Calculations on Nb(iPr)F4 + e⁻ → NbF4⁻ + (CH3)2CH• (gas phase) with PBE0-D3(BJ)//ωB97X-D3(BJ) (remark: not checked against measurements) yield a thermochemical threshold at 0 K of 0.65 eV.

Calculations on the gas-phase dissociative ionization e⁻ + BMe2(tBu) → BMe(tBu)⁺ + CH3 + 2 e⁻ with r2SCAN-D4//ωB97X-D3(BJ) (remark: not checked against measurements) yield a thermochemical threshold at 0 K of 9.91 eV.